First-principles data

Ru2GeSi (space group P21); DFT-r2SCAN; shortest distance from Ru to its first shell of neighbours 2.396 Å; longest distance from Ru to its first shell of neighbours 2.964 Å